Simulation summary

compound  space group  case  functional  remark  result
amorphous Ga-Zn oxide (Ga:Zn = 1:5)  -  Zn atom (with a share of the trapped electrons; neighbours O at 2.02, 2.02 and 2.07 Å; nearest metal Ga at 2.44 Å; 1.59 Å from the defect) at an O vacancy (charge 0; the missing O was bonded to 1 Ga and 3 Zn; nearest metals Ga at 1.5 Å, Zn at 1.6 Å, Zn at 2.7 Å, Zn at 2.8 Å and Zn at 3.1 Å)  DFT-r2SCAN  not checked against measurements; a learned potential made the glass; with the core hole its sign may differ  ΔEB(Zn 1s, initial state) with respect to the pristine-film Zn average 0.28 eV; change in the atom's initial-state Zn 1s binding energy on introducing the defect 0.31 eV
3C-SiC (space group F-43m) doped with 1.5×10²¹ cm⁻³ Cd occupying 3.12% of the C sites  -  periodically repeated neutral dopants, lattice constants fixed at the undoped r2SCAN values, no SOC  HSE06 on r2SCAN geometries  not checked against measurements  mean energy of the minority-spin Cd p level in the conduction band (above the valence band edge) 3.10 eV; bottom of the minority-spin Cd p level in the conduction band (above the valence band edge) 3.10 eV; top of the minority-spin Cd p level in the conduction band (above the valence band edge) 3.10 eV; filling of the minority-spin Cd p level in the conduction band 0.0 %; share on Cd of the minority-spin Cd p level in the conduction band 27 %
gas-phase conversion of WBr5 to W(CH3O)Br4 via protonolysis by CH3OH with release of HBr  -  -  transition-state theory with Eckart tunneling on ωB97M-V//ωB97X-D3(BJ)  this method missed its lab check on rates; strong spin-orbit coupling is left out  common logarithm of the high-pressure limiting rate coefficient in cm³ molecule⁻¹ s⁻¹ at 100 °C -14.3; common logarithm of the high-pressure limiting rate coefficient in cm³ molecule⁻¹ s⁻¹ at 200 °C -14.3; common logarithm of the high-pressure limiting rate coefficient in cm³ molecule⁻¹ s⁻¹ at 300 °C -14.3; common logarithm of the high-pressure limiting rate coefficient in cm³ molecule⁻¹ s⁻¹ at 400 °C -14.3
Mo3Si  Pm-3n  interstitial S, under 1 bar each of H2S and H2, if no compound forms  r2SCAN+rVV10 on rescaled r2SCAN geometries  not checked against measurements  base-10 logarithm of the solid solubility of sulfur at 100 °C in atoms per matrix atom -79.6; base-10 logarithm of the solid solubility of sulfur at 400 °C in atoms per matrix atom -45.0; base-10 logarithm of the solid solubility of sulfur at 800 °C in atoms per matrix atom -28.8
cubic TaC  Fm-3m  unsupported 1.93-nm-thick nanosheet with (111) faces, made, 15 atomic layers thick, Ta-terminated top and bottom, current in the [10-1] direction at 300 K  DFT-r2SCAN  not checked against measurements  Sharvin conductance per unit width with EF shifted by -0.2 eV 13.4 G₀/nm; Sharvin conductance per unit width with EF shifted by -0.1 eV 14.4 G₀/nm; Sharvin conductance per unit width with EF shifted by +0.1 eV 12.3 G₀/nm; Sharvin conductance per unit width with EF shifted by +0.2 eV 12.7 G₀/nm
a-SiOₓ, x = 1.75, with a single Mo interstitial  -  in the 0 charge state, mean over the most stable site of each cell  HSE06 on r2SCAN geometries  not checked against measurements; the glass is a bond-switching model  dissolution energy with respect to a free Mo atom -0.83 eV
V_O with added F near the a-ZrO2/a-Al2O3 interface  -  0.1 Å deep in a-Al2O3, measured from interface 1  DFT-HSE06  one site in one model  net spin magnetic moment in charge state +2 1 μB; d(F–Al), shortest bond of the F atom, q = +2 1.830 Å; partial charge of the fluorine atom from intrinsic atomic orbitals, charge state +2 -0.51 e; Hirshfeld spin moment of the O atom carrying the most spin, charge state +2 0.73 μB
a bilayer of SnSSe (Se-Sn-S from the bottom) on ZrS2 in AbC BcA stacking  -  sites lettered from the bottom, anions in capitals, strained to a common lattice  rev-vdW-DF2  not checked against measurements  valence band edge referenced to the upper vacuum level -6.355 eV; vacuum-aligned CBM (top-side vacuum reference) -5.868 eV
clean m-HfO2(001)  -  surface Hf atom (bonded to 4 O, and to 2 Cl of the adsorbate; 0.5 Å below the adsorbate-free surface's top heavy atom) beside intact adsorbed Cl2, at a coverage of 0.95/nm²  r2SCAN+rVV10  the surface is metastable, as it has a lower form; partly dissociated, with a bond stretched by over 18%; at best metastable, as a reacted form is lower; a bond of the surface opens  length of the shortest hafnium–oxygen bond 1.99 Å; length of the longest hafnium–oxygen bond 2.11 Å; shortest surface–adsorbate Hf–Cl distance 2.58 Å; distance from Hf to its farthest bonded Cl neighbour in the adsorbate 2.92 Å
interstitial C near the interface of Si4O5N2 on Si(001)  -  0.7 Å into the Si from interface 2, bonded to 1 H + 3 Si at charge +2, bonded to 3 Si at charge -2  HISS  one site in one model; one charge is only metastable; includes a wider rearrangement of the stack; its rebonding leaves an atom further out short of a bond; the same calculation in HSE06 missed its lab check  thermodynamic transition level ε(0/-1) relative to the Si valence band maximum 1.54 eV
wet-chemical oxidation of silicon by an aqueous HF/H2O2 mixture as modeled at the Si-Si bond of the SiH(SiH3)F-SiH3 cluster  -  +3 explicit H2O, [preassociated etchant] = 1 M, stepwise oxidation  DLPNO-CCSD(T)/CBS//B3LYP-D4 plus ωB97M-V/SMD solvation  this method missed its lab check  Gibbs energy of activation at 25 °C taken as the largest increase from the reactants or any preceding minimum 87.6 kJ/mol; per-bond log10 TST rate (rate in s⁻¹) for 1 M preassociated etchant at T = 25 °C -2.6
reaction of [Mn(C3H2O4)(H2O)4] with H2O in water to give [Mn(C3H2O4)(OH)(H2O)4]⁻ and H⁺  -  ligand, in any protonation state: malonate  ωB97M-V/SMD//B3LYP-D4 with 12 explicit outer waters  this method missed its lab check; the method's mean absolute error on like measurements is 1.6 log units  −log₁₀ Ka (T = 25 °C) 11.3; standard Gibbs free energy change for the reaction at 25 °C 64.5 kJ/mol